| Formula | Symmetry | Functional | Result |
|---|---|---|---|
| CuAl2-type Ta2Ni | - | r²SCAN+rVV10 | formation energy per atom -0.26 eV atom⁻¹ |
| Ca5(BO3)3F | Cm, #8 | r²SCAN+rVV10 | net magnetization 0.00 Bohr magnetons per atom |